Calculated properties

| formula | space group | functional | result |
|---|---|---|---|
| GdYZn2As2O2 | P4mm | r2SCAN | volume 17.4 Å3/atom |
| La2Rh | Pnma | r2SCAN | Vzz(Rh) 20.5 ×10²¹ V/m²; Rh-site field-gradient asymmetry parameter 0.53 |